First-principles data

RbKO2 (space group C2/c) / r2SCAN (remark: without LO-TO splitting) / highest phonon wavenumber at q = 0 (without LO–TO splitting): 834 cm^-1